DFT results

a-Ge28Se39Te33 by r2SCAN (remark: a learned potential made the glass) -> dielectric constant κ (static) 14.143
amorphous Al53B47 oxide by r2SCAN (remark: a learned potential made the glass) -> dielectric constant κ (static) 6.076
a-Al0.3Ti0.24Si0.23Y0.23O1.735 by r2SCAN (remark: a learned potential made the glass) -> dielectric constant κ (static) 12.526
a-As26Si23Te51 by r2SCAN (remark: a learned potential made the glass) -> dielectric constant κ (static) 14.672
a-Ti0.79Zn0.21O1.79 by r2SCAN (remark: a learned potential made the glass) -> dielectric constant κ (static) 28.324
amorphous Al69Hf31 oxide by r2SCAN (remark: a learned potential made the glass) -> dielectric constant κ (static) 12.567
a-B0.58Al0.42O1.5 by r2SCAN (remark: a learned potential made the glass) -> dielectric constant κ (static) 5.658
amorphous Si18Te82 by r2SCAN+rVV10 (remark: a learned potential made the glass) -> static dielectric constant κ 27.4
a-Zn0.44In0.35Si0.21O1.385 by r2SCAN (remark: a learned potential made the glass) -> dielectric constant κ (static) 11.770
a-Si0.68Ge0.17Al0.15O1.925 by r2SCAN (remark: a learned potential made the glass) -> dielectric constant κ (static) 4.295
amorphous Nb55Si38Bi7 oxide by r2SCAN (remark: a learned potential made the glass) -> dielectric constant κ (static) 13.197
a-Si0.38C0.33N0.29 (2.188 g/cm3) by r2SCAN (remark: a learned potential made the glass) -> dielectric constant κ (static) 9.374
a-In0.77Ga0.14Zr0.09O1.545 by r2SCAN (remark: a learned potential made the glass) -> dielectric constant κ (static) 16.331
a-Ti0.54Hf0.37Zr0.09O2 by r2SCAN (remark: a learned potential made the glass) -> dielectric constant κ (static) 24.938
a-Ge21S34Te45 by r2SCAN (remark: a learned potential made the glass) -> dielectric constant κ (static) 18.214
a-Ta0.49Zr0.29Hf0.22O2.245 by r2SCAN (remark: a learned potential made the glass) -> dielectric constant κ (static) 19.556
a-In0.6Ga0.17Zn0.13W0.1O1.585 by r2SCAN (remark: a learned potential made the glass) -> dielectric constant κ (static) 14.973
amorphous Al67Si28Ca5 oxide by r2SCAN (remark: a learned potential made the glass) -> dielectric constant κ (static) 7.117
amorphous Si54N21H14C11 at 2.229 g/cm³ by r2SCAN (remark: a learned potential made the glass) -> dielectric constant κ (static) 11.701
a-Ge20Sb22Se58 by r2SCAN (remark: a learned potential made the glass) -> dielectric constant κ (static) 19.122
a-As32Ge32Se36 by r2SCAN (remark: a learned potential made the glass) -> dielectric constant κ (static) 17.383
a-In0.37Sn0.36Zn0.27O1.545 by r2SCAN (remark: a learned potential made the glass) -> dielectric constant κ (static) 14.745
a-Ta0.64Hf0.27Si0.09O2.32 by r2SCAN (remark: a learned potential made the glass) -> dielectric constant κ (static) 17.403
a-Ta0.46Si0.36Hf0.18O2.23 by r2SCAN (remark: a learned potential made the glass) -> dielectric constant κ (static) 10.555
a-Si0.58Sr0.19B0.18Al0.05O1.695 by r2SCAN (remark: a learned potential made the glass) -> dielectric constant κ (static) 5.867
glassy 35.8In2O3-54SnO2-10.2Ga2O3 (mol%) by r2SCAN (remark: a learned potential made the glass) -> dielectric constant κ (static) 15.348
a-Zr0.61Ti0.21Y0.18O1.91 by r2SCAN (remark: a learned potential made the glass) -> dielectric constant κ (static) 23.117
amorphous Si61Al24Ca15 oxynitride with 16% N by r2SCAN (remark: a learned potential made the glass) -> dielectric constant κ (static) 6.695
a-Si–N–H (42 at.% Si, 31 at.% N and 27 at.% H, 2.262 g/cm3) by r2SCAN (remark: a learned potential made the glass) -> dielectric constant κ (static) 7.984
a-SiLaOxNy (Si:La = 95:5, O:N = 21:79) by r2SCAN (remark: a learned potential made the glass) -> dielectric constant κ (static) 9.072
a-Al0.65Nb0.35O1.85 by r2SCAN (remark: a learned potential made the glass) -> dielectric constant κ (static) 13.074
a-Hf0.54Sr0.46O1.54 by r2SCAN (remark: a learned potential made the glass) -> dielectric constant κ (static) 14.742